{"compound": "ordered BeGe₀.₅Si₀.₅As₂", "space_group": "I4̄", "method": "r²SCAN", "formation energy [eV per atom]": -0.3}